Computed values

WC run on rhombohedral AlGaO3 [R3c, rhombohedral], (0001) in-plane biaxial strain of +2.4% finished: m_h* (harmonic average over directions) = 2.124 m_e
PW91 run on tetragonal BaSrScTaO6 [P4/nmm, tetragonal] (remark: doubtful) finished: m_h* (harmonic average over directions) = 1.264 m_e
PBE+D3(BJ) run on CrI2 [P21], -3% uniaxial strain along [100] (remark: doubtful: the gap is so narrow that the bands may be inverted) finished: m_h* (harmonic average over directions) = 2.003 m_e
DFT-PBE run on monoclinic B4N3P [Cm, monoclinic], (001) in-plane biaxial strain of -0.75% finished: m_h* (harmonic average over directions) = 0.352 m_e, E_strained − E_unstrained = 1.707 meV/atom, mean biaxial stress (tension positive) = -4.994 GPa
DFT (LDA) run on Sb6SSe4Te4, two-dimensional structure finished: m_h* (harmonic average over directions) = 0.516 m_e
mBJ run on trigonal TiSi2C3 [P3m1, trigonal], -2.25% (0001) biaxial strain, out-of-plane dimension fixed finished: m_h* (harmonic average over directions) = 0.734 m_e
DFT-r2SCAN run on tetragonal Al5YN6 [P4/mmm, tetragonal] finished: m_h* (harmonic average over directions) = 0.308 m_e
DFT-PBEsol run on tetragonal barium titanate (remark: doubtful) finished: m_h* (harmonic average over directions) = 1.153 m_e
DFT-PBE run on tetragonal ScIn2AlN4 [P-42m, tetragonal] (remark: doubtful) finished: m_h* (harmonic average over directions) = 1.547 m_e
DFT-PBEsol run on alpha-lanthanum metaborate, (001) in-plane biaxial strain of -1.2% (remark: doubtful) finished: m_h* (harmonic average over directions) = 1.758 m_e
LAK run on brookite TiO2 [Pbca] finished: m_h* (harmonic average over directions) = 1.497 m_e [observed: TiO2 (anatase, I41/amd): hole mass = 0.8 m_e (298 K)]
DFT-r2SCAN run on KNbSe3 [R3m] finished: m_h* (harmonic average over directions) = 0.517 m_e
DFT-PBE run on tetragonal yttrium tantalate [P-4m2, tetragonal] finished: m_h* (harmonic average over directions) = 1.405 m_e
optB88-vdW run on MgZnO2 [P-4m2], +2.4% biaxial strain in the (001) plane, other dimensions held finished: m_h* (harmonic average over directions) = 0.766 m_e, E_strained − E_unstrained = 11.07 meV/atom, mean biaxial stress (tension positive) = 5.575 GPa
DFT-PBEsol run on orthorhombic ordered Hf0.25Ti0.75O2 [C222, orthorhombic], (001) in-plane biaxial strain of -3% (remark: doubtful) finished: m_h* (harmonic average over directions) = 2.160 m_e
DFT-PBEsol run on CaCl2-type calcium bromide [Pnnm, orthorhombic] (remark: doubtful) finished: m_h* (harmonic average over directions) = 0.874 m_e
PBE+D3(BJ) run on trigonal Sn2ZrS3Se3 [P3m1, trigonal] finished: m_h* (harmonic average over directions) = 0.826 m_e
DFT-PBEsol run on K5NaSe3 [P-62m] (remark: doubtful) finished: m_h* (harmonic average over directions) = 1.169 m_e
DFT-PBEsol run on monoclinic HfSi3O8 [C2, monoclinic] (remark: doubtful) finished: m_h* (harmonic average over directions) = 2.165 m_e
revPBE+D3(BJ) run on orthorhombic CaPbO2 [Pmma, orthorhombic] finished: m_h* (harmonic average over directions) = 0.254 m_e
DFT-r2SCAN run on trigonal ZnHgSSe [P3m1, trigonal], under an applied pressure of 1.5 GPa finished: m_h* (harmonic average over directions) = 0.216 m_e
PBE+D3(BJ) run on tetragonal magnesium metagermanate [P4mm, tetragonal] (remark: doubtful) finished: m_h* (harmonic average over directions) = 1.171 m_e
DFT (LDA) run on Zn5S3Se2 [Cm], +3% uniaxial strain along [001] finished: m_h* (harmonic average over directions) = 0.273 m_e
revPBE run on GeSiO4 [Cc], +0.8% biaxial strain in the (001) plane (remark: doubtful) finished: m_h* (harmonic average over directions) = 3.382 m_e